Simulation summary

Y3Ge7 (Cmmm)
functional: PET-OMat-S (machine-learned potential)
lowest ω_opt(Γ) (< 0 if imaginary): -27.26 cm^-1

Sr3WO6 (Fm-3m), at 3 GPa
functional: r2SCAN
electron effective mass: 0.80 mₑ

WSBr4 (P-1), at 1 GPa
functional: HSE06+D3
calculated E_gap: 2.16 eV

Ti2GaSi (P63/mmc)
functional: PET-OMAD-S (machine-learned potential)
formation enthalpy: -0.33 eV atom⁻¹